Simulation summary

the gas-phase ion-pair formation e⁻ + InCl2(NiPr2) → InCl2⁻ + NiPr2⁺ (rearranged) + e⁻ | ωB97M-V//ωB97X-D3(BJ) (remark: not checked against measurements) | thermochemical threshold energy at 0 K: 3.74 eV
fragmentation of an isolated IrF(CO)₃ molecule into IrF(CO)₂⁻ and CO upon electron attachment | CCSD(T)//ωB97X-D3(BJ) (remark: not checked against measurements) | thermochemical threshold energy at 0 K: -0.52 eV
the gas-phase ion-pair formation e⁻ + Zr(NMe2)(OH)2 → Zr(OH)2⁻ + NMe2⁺ (rearranged) + e⁻ | PBE0-D3(BJ)//ωB97X-D3(BJ) (remark: not checked against measurements) | thermochemical threshold energy at 0 K: 9.36 eV
gas-phase dissociative ionization e⁻ + AsCl2(NEt2) → AsCl(NEt2)⁺ + Cl + 2 e⁻ | CCSD(T)//ωB97X-D3(BJ) (remark: not checked against measurements) | thermochemical threshold energy at 0 K: 9.86 eV
gas-phase dissociative ionization e⁻ + VPhCl3 → VCl3 + Ph⁺ + 2 e⁻ | ωB97M-V//ωB97X-D3(BJ) (remark: not checked against measurements) | thermochemical threshold energy at 0 K: 10.14 eV
gas-phase dissociative electron attachment e⁻ + Te(NEt2)(OH) → Te(OH) + NEt2⁻ | ωB97M-V//ωB97X-D3(BJ) (remark: not checked against measurements) | thermochemical threshold energy at 0 K: 1.26 eV
gas-phase dissociative ionization e⁻ + Mo(NtBu)2(NMe2)2 → Mo(NtBu)2(NMe2) + NMe2⁺ (rearranged) + 2 e⁻ | ωB97M-V//ωB97X-D3(BJ) (remark: not checked against measurements) | thermochemical threshold energy at 0 K: 8.85 eV
gas-phase dissociative ionization e⁻ + Hdmap → CH3CH(CH2)OH + NMe2⁺ (rearranged) + 2 e⁻, parent molecule: 1-dimethylamino-2-propanol | B2GP-PLYP-D3(BJ)//ωB97X-D3(BJ) (remark: this method's mean absolute error is over its lab check's limit) | thermochemical threshold energy at 0 K: 9.09 eV